Simulation summary

At the DFT (r2SCAN) level, La3MgGa2 (P-3m1) shows a formation energy per atom of -0.46 eV atom⁻¹.
At the DFT (r2SCAN) level, IrNi₅Zr₂ (Pbam, orthorhombic) shows a CIELAB lightness of 83, an a* of 1, a CIE b* of 0.00 and a CIELAB chroma C* of 1.
At the DFT (r2SCAN) level, Cu₄GaScTiZn (P4/mmm, tetragonal) shows an electric field gradient (EFG) Vzz at scandium nuclei of -0.92 ×10²¹ V/m², an asymmetry parameter of the electric field gradient at Sc of 0.00, an abs(CQ) for Sc of 4.89 MHz, a highest Sc NQR frequency of 1.05 MHz, an electric field gradient (EFG) Vzz at titanium nuclei of 1.17 ×10²¹ V/m² and an asymmetry parameter of the electric field gradient at Ti of 0.00.
At the DFT (r2SCAN) level, AlCu₅Y₁₂ (Immm, orthorhombic) shows a smallest copper–copper separation d_min of 2.43 Å, an Y–Cu nearest-neighbor distance of 2.77 Å and an Y–Al nearest-neighbor distance of 3.28 Å.